{"compound": "SiO2(101) surface (α-cristobalite) bearing 4.9 OH/nm² as single silanols", "system": "reaction O-SiH2(NEt2)* + O3 → O-SiH2(NEtCHMe-OOOH)* (oxidant's insertion; following O-H* + SiH2(NEt2)2 → O-SiH2(NEt2)* + HNEt2; the grafted Si is bonded to one O of the surface), periodic surface cell, 1.63 nm²", "method": "transition-state theory on RPBE//r2SCAN+rVV10", "remark": "not checked against measurements; one determinant describes ozone poorly; other bonds change too", "log10 of the rate of crossing the barrier in s⁻¹ (from the gas at 1 Torr, per free site, 100 °C)": 0.1, "log10 of the rate of crossing the barrier in s⁻¹ (from the gas at 1 Torr, per free site, 200 °C)": 0.3, "log10 of the rate of crossing the barrier in s⁻¹ (from the gas at 1 Torr, per free site, 300 °C)": 0.5, "log10 of the rate of crossing the barrier in s⁻¹ (from the gas at 1 Torr, per free site, 400 °C)": 0.6}
{"compound": "antipolar orthorhombic ZrO2 (Pbca) with 6.25% of the cations replaced by La and 3.12% of the anions by Cl", "system": "stress-free, Zr30La2O62Cl2 SQS supercell, one configuration", "method": "DFT (PBEsol)", "remark": "not checked against measurements", "energy relative to the polar Pca21 phase [meV per formula unit]": -12.7}
{"compound": "MoBr4* dissociation into MoBr3* and Br* on Si-terminated Mo3Si(110) with 7.4 preadsorbed Cl atoms per nm²", "system": "cell cross-section 1.35 nm^2", "method": "rev-vdW-DF2", "remark": "this method missed its lab check on clean surfaces' barriers; the layer rearranges into a higher form than its reference, and a lower one may exist; any barrier to entering the layer is left out", "energy of the transition state relative to the gas-phase reactant [eV]": -0.55}
{"compound": "initially bare Ir(100), after adsorbing 20.4 O per nm²", "system": "removal of one surface atom as IrO2(g), 1.18 nm² cell", "method": "RPBE//r2SCAN+rVV10", "remark": "not checked against measurements; a rebuilt layer, which a real surface needn't reach; an upper bound; its electronic state is in doubt; r2SCAN+rVV10's magnetism here may be an artefact; this coverage is unstable against its neighbours, or a lower structure was missed", "removal energy (at the easiest site found, with any ligands taken from the surface) [eV]": 2.76}
{"compound": "trinickel silicide (Ni3Si)", "space_group": "Pm-3m", "system": "solute In atoms, Δμi ≤ 0 and vacancy E_f ≥ 0 as the only bounds on the rich limits, no limits from other compounds", "method": "PBEsol on r2SCAN geometries", "remark": "not checked against measurements; a lower, disordered structure isn't counted; this route is in doubt", "equilibrium activation energy of diffusion as an interstitial, from its most stable site (Ni-rich) [eV]": 7.07, "equilibrium activation energy of diffusion as an interstitial, from its most stable site (Si-rich) [eV]": 5.94}
{"compound": "β-Si3N4(0001) with 6.0 NH2/nm² and 6.0 NH/nm²", "system": "band of the antisymmetric stretch of H bonded to two B (one mode per cell) at the reacting site after the step N-H* + B2H6 → N-B2H5* + H2, supercell cross-section 1.5 nm²", "method": "DFT (PBEsol)", "remark": "not checked against measurements; the product may have lower forms", "infrared intensity (per cell, field normal to the surface) [km/mol]": 0.7}
{"compound": "SiH2Cl2* → SiH2Cl* + Cl* step on a RhSi(011) surface (MnP type, b < a < c) terminated by Si and precovered with 12.6 Si atoms per nm²", "system": "cell cross-section 1.58 nm^2", "method": "rev-vdW-DF2", "remark": "the search may have missed a lower arrangement of the layer", "Cl-Si distance in the transition state (breaking bond) [Å]": 2.20, "magnitude of the transition state's imaginary frequency (rigid slab) [cm-1]": 99, "net Bader charge on the adsorbate in the transition state [e]": -0.37, "zero-point correction to the forward barrier [eV]": -0.03}
{"compound": "gas-phase dissociation Pt(OH)(dmap) → Pt(dmap) + OH", "system": "dmap: 1-dimethylamino-2-propoxo", "method": "B2GP-PLYP-D3(BJ)//ωB97X-D3(BJ)", "remark": "not checked against measurements", "bond dissociation energy at 0 K [eV]": 4.08}
{"compound": "interstitial hydrogen near the Si3N4/Si(111) heterointerface", "system": "5.4 Å inside a-Si3N4 from interface 1, coordinated by 1 N (q = +1) or 1 Si (q = -1)", "method": "r2SCAN meta-GGA", "remark": "one site in one model; shallow levels aren't counted; its depth differs with its charge", "stable charge with the Fermi level at the VBM of Si [e]": 1, "stable charge with the Fermi level at the CBM of Si [e]": -1}
{"compound": "the reaction Ru(PF3)2* → Ru(PF3)* + PF3* on Ru/Si-terminated CsCl-type RuSi(110) precovered with 6.2 P per nm²", "system": "0.97 nm² cell", "method": "rev-vdW-DF2", "remark": "this method missed its lab check on clean surfaces' barriers; the surface itself rearranges; the layer rearranges into a higher form than its reference, and a lower one may exist", "activation barrier from the adsorbed reactant [eV]": 1.19, "reverse activation barrier from the separately adsorbed products [eV]": 1.00}
{"compound": "gas-phase dissociative ionization of YCl3(thf) forming atomic Cl⁺ and the neutral THF adduct YCl2(thf) plus 2 e⁻", "system": "thf: tetrahydrofuran", "method": "B2GP-PLYP-D3(BJ)//ωB97X-D3(BJ)", "remark": "not checked against measurements", "thermochemical threshold energy at 0 K [eV]": 18.59}
{"compound": "anatase polymorph of TiO2 doped substitutionally with 1 Er (for Ti) and interstitially with 1 H per 16 formula units", "system": "lowest-energy configuration located, no residual stress, space group Pm, ideal anatase a ≤ b, single domain, 0 K, constant-strain (clamped) conditions", "method": "DFT-LDA", "remark": "the same calculation in r2SCAN+rVV10 missed its lab check", "permittivity between fields of ±1 MV/cm (along a)": 50.7, "polarization induced by 1 MV/cm (along a) [μC/cm²]": 4.40, "energy density stored at 1 MV/cm (along a) [J/cm³]": 2.14}
{"compound": "one Cl atom replacing one O atom in amorphous In-Ga-Zn oxide (In:Ga:Zn atomic ratio 1:4:1)", "system": "site average, EF at the conduction-band edge, referenced to ½Cl2 and ½O2", "method": "r2SCAN meta-GGA", "remark": "a learned potential made the glass; not checked against measurements", "formation energy (charge +1) [eV]": 2.00}
{"compound": "zinc-blende GaAs", "space_group": "F-43m", "system": "S on As's site next to a vacancy of Ga, net spin 1 μB at charge -1 and 0 μB at charge -2", "method": "r2SCAN meta-GGA", "remark": "such energies were too low in their lab check", "vertical emission energy if radiative (electron capture at charge -1) [eV]": 0.48, "vertical photoionization energy (electron release from charge -2) [eV]": 0.69, "vertical emission energy if radiative (hole capture at charge -2) [eV]": 0.27, "vertical photoionization energy (hole release from charge -1) [eV]": 0.47}
{"compound": "boron nitride (BN)", "system": "N primary knock-on atom (PKA), hexagonal BN structure, bonded to 3 B, 192-atom cell at 0 K, at r2SCAN+rVV10's lattice, kicked about 3° off [0001], 88° from pointing at a bonded neighbour, on a line that passes 0.2 Å from the B atom 3.2 Å ahead", "method": "r2SCAN molecular dynamics", "remark": "not checked against measurements; from the kinematics of one head-on collision with a free atom", "minimum H ion energy to give the threshold recoil (for any lasting damage) [eV]": 124, "minimum He ion energy to give the threshold recoil (for any lasting damage) [eV]": 45.0, "minimum B ion energy to give the threshold recoil (for any lasting damage) [eV]": 31.6, "minimum F ion energy to give the threshold recoil (for any lasting damage) [eV]": 31.8, "minimum Ar ion energy to give the threshold recoil (for any lasting damage) [eV]": 40.5, "minimum As ion energy to give the threshold recoil (for any lasting damage) [eV]": 58.6}
{"compound": "individual nickel atom adsorbed on the (110) surface of copper under an equibiaxial compressive strain of 3%", "method": "transition-state theory on RPBE with r2SCAN+rVV10's prefactor", "remark": "not checked against measurements", "rate per path of hopping in the second easiest direction (25 °C) [s⁻¹]": 5.5e-12, "rate per path of hopping in the second easiest direction (100 °C) [s⁻¹]": 3.7e-07, "rate per path of hopping in the second easiest direction (250 °C) [s⁻¹]": 0.12, "rate per path of hopping in the second easiest direction (400 °C) [s⁻¹]": 130}
{"compound": "bare m-HfO2(001) surface", "system": "surface Hf atom (bonded to 6 O, and to F of the adsorbate; 1.1 Å below the adsorbate-free surface's top heavy atom; Hf-O 1.97 to 2.62 Å, Hf-adsorbate F 2.16 Å) beside reacted hexafluorobutadiene (split into C4F4 (on Hf and O) and 2 × F (on Hf)), at a coverage of 0.95/nm²", "method": "HSE06 ΔSCF on r2SCAN+rVV10 geometries", "remark": "its lab check passed, but had no case like this; the surface is metastable, as it has a lower form; other products may be lower; less sure for a transition metal in a compound", "core-level Hf 4f7/2 binding-energy shift (relative to the substrate's own line) [eV]": -0.30}
{"compound": "interstitial hydrogen in amorphous indium zinc oxide (In:Zn = 1:3)", "system": "153-atom supercell, sample 7, EF at the CBM, referenced to ½H2", "method": "HISS", "remark": "a learned potential made the glass; the activation energy is too high, to judge by measurements", "lowest formation energy plus long-range migration barrier (charge +1) [eV]": 0.20}
{"compound": "hydrogen-free a-SiOC containing 9 at.% carbon (Si42C10O64 cell)", "system": "reaction Si-C + H2S → Si-SH + H-C of one molecule with one Si-C bond, at one 2.05 Å Si–C bond selected for a low transition-state energy, attacked Si coordinated by 2 O and 2 C, leaving C by 4 Si at 100°, 101° and 113° to that bond", "method": "transition-state theory on r2SCAN+rVV10", "remark": "not checked against measurements; the glass is a bond-switching model; no tunnelling or back reaction", "log10 of the prefactor in s⁻¹ (including the zero-point term, 900 °C)": 10.2}
{"compound": "amorphous In-Ga-Zn-O (In:Ga:Zn = 1:1:2)", "system": "Ga atom (bonded to 4 O at 1.80 to 1.91 Å), quenched structure 7, no defects", "method": "r2SCAN meta-GGA", "remark": "such values missed their lab check; a learned potential made the glass; the sign means little, as η is near 1", "quadrupole coupling C_Q of ⁷¹Ga [MHz]": -18.7, "field-gradient asymmetry η": 0.96}
{"compound": "second transition state in the aqueous oxidation of the Si-Si bond of Si(OH)-Si at a corner of a ten-atom cage cut from silicon and capped with H, as on a (111) face (a cluster model of silicon) by peracetic acid with HF", "system": "3 further explicit waters, etchant at 1 mol/L, its parts already together, multistep oxidation; at this point: Si-O forms, Si-Si breaks and O-O breaks", "method": "ωB97M-V/SMD//B3LYP-D4", "Si-Si Wiberg bond order (bond to the leaving group)": 0.77, "intrinsic atomic orbital charge on the central Si [e]": 0.80, "intrinsic atomic orbital charge on the leaving Si [e]": 0.18}
{"compound": "Hf(NEtMe)4 adsorbed on hydroxylated β-Ga2O3(010), with 5.8 terminal OH and 5.8 bridging OH per nm²", "system": "coverage 0.49 per nm², reacted: HfC12H34N4 (with H2 from the surface, on O)", "method": "r2SCAN+rVV10", "remark": "not checked against measurements; other products may be lower", "reactive adsorption energy from the gas (negative if exothermic) [eV]": -3.09}
{"compound": "the transition state in the aqueous oxidation of the Si-H bond of Si-H at a corner of a ten-atom cage cut from silicon and capped with H, as on a (111) face (a cluster model of silicon) by H2O2 with HCl", "system": "3 further explicit waters, etchant at 1 mol/L, its parts already together, one-step oxidation; at this point: Si-O forms, H-O forms, Si-H breaks, O-O breaks and 2 H transfers", "method": "B3LYP-D4/C-PCM", "Si-H distance (bond to the leaving group) [Å]": 1.575, "magnitude of the imaginary frequency [cm-1]": 783, "Si-O distance (forming bond) [Å]": 2.972, "angle between the forming bond and the bond to the leaving group [degrees]": 7}
{"compound": "aqueous [Ce(C6H6O7)(H2O)6]⁺", "system": "capped square antiprismatic, doublet, ligand bound by 1 alcohol OH and 2 carboxyl O, protonated at carboxyl O and coordinated alcohol O; ligand, in any protonation state: citrate", "method": "ωB97M-V/SMD//B3LYP-D4 with no outer waters", "intrinsic atomic orbital charge on Ce [e]": 1.41, "intrinsic atomic orbital charge on the citrate ligand [e]": -1.29, "mean intrinsic atomic orbital charge per water ligand [e]": 0.15, "intrinsic atomic orbital charge on the most positive H [e]": 0.434, "spin population on Ce": 1.01}